Computed values

ZnMoF6 (space group P4/mmm), P4/mmm order with 67% unlike pairs by DFT-PBEsol => magnetic moment per atom 0.25 Bohr magnetons per atom
L12 Fe3Ge, (001)-plane biaxial strain: +2% by DFT-PBEsol => magnetic moment per atom 1.56 Bohr magnetons per atom; vs experiment: unstrained Fe3Ge (cubic L1_2 (ε1), Pm-3m): saturation moment per atom 1.65 μB (0 K)
InTeS (space group P21/c) by DFT-PBEsol => computed band gap 0.00 eV
monoclinic Sr4GeSeBr2 (space group P2/m) by DFT (LDA) => atomic volume 31.0 Å³ per atom
Mn3IrRhTe8 (space group Cm), at 4 GPa by DFT-r2SCAN (remark: doubtful: it relaxed to a cell whose proportions differ from the given one's by over 8%) => atomic volume 24.2 Å³ per atom
trigonal HfV3In2C2 (space group P3m1) by optB86b-vdW (remark: doubtful: it includes the strain energy of another functional's geometry) => ΔE_f -0.45 eV atom⁻¹
FePd4Pt4 (space group C2/m) by DFT-PBEsol => atomic volume 14.5 Å³ per atom
tetragonal Rh5Fe (space group P4/mmm) by DFT-PBEsol (remark: not the ground state) => atomic volume 13.1 Å³ per atom